wolframite-type FeVO4 (space group P2/c) by r2SCAN+U -> net magnetization 0.0 μ_B/atom
sodium iridium sulfide NaIrS$_2$ (space group Fd-3m) by r2SCAN+rVV10 -> net magnetization 0.0 μ_B/atom
tantalum palladium germanide Ta$_2$PdGe$_2$ (space group I4/mmm) by r²SCAN (remark: the magnetic order is undecided) -> net magnetization 0.1 μ_B/atom
PClF2 (space group P21/m) by r²SCAN -> net magnetization 0.0 μ_B/atom